DFT results

D024 TiPt3 in P63/mmc, (0001) surface, 15.7 Å film by r²SCAN -> density of states within about 0.2 eV of the Fermi energy 0.471 states/eV per atom